Simulation summary

Within GGA-PBE, calcite-type TiBO3 is found to have a formation energy of -2.6 eV per atom.

As measured, PbTe (Fm-3m) has an ionisation energy of 5 eV (photoemission threshold). The (001) surface of rock-salt PbTe (Fm-3m) (16.4 Å film) was studied in RPBE, where its ionization energy equals 4.5 eV.

Measurements on the (0001) surface of Co (P63/mmc) find a work function of 5.2 eV (single crystal, (0001) face, angle-resolved photoemission). Within GGA-PBE, a hcp Co(0001) slab (P6_3/mmc, no. 194) (10.1 Å thick film) is found to have a work function of 4.9 eV.

An ultrathin sheet of Hf2SnS6 (C2/m, no. 12) (2L) was studied in r2SCAN+rVV10, where its ionization energy equals 6.9 eV.

Na3NO3 (I4cm, no. 108) was studied in GGA-PBEsol, where its lattice constant a equals 6.360 Å and its lattice constant c equals 9.110 Å.

Within GGA-PBE, an In_Zn center in Mg3Zn2O5 (Immm, no. 71) (1 of 10 replaced) is found to have a lattice constant a of 3.061 Å, a lattice constant b of 4.306 Å, a lattice constant c of 15.31 Å, a mean distance from the doped site to its 6 nearest neighbours of 2.215 Å and a change in volume per atom of 2.548 %.

In the lab, ZnS (phase not stated) shows an electron affinity of 3.8 eV. Within GGA-PBEsol, the (11-20) surface of wurtzite ZnS (P63mc) (3.8 Å film) is found to have an electron affinity of 3.3 eV.

As measured, Bi2O2Se (I4/mmm) has an ionisation energy of 5.1 eV (n-type, valence band level). Within r²SCAN, a Bi2O2Se(101) slab (I4/mmm, no. 139) (11.1 Å thick film) is found to have an ionization energy of 4.8 eV.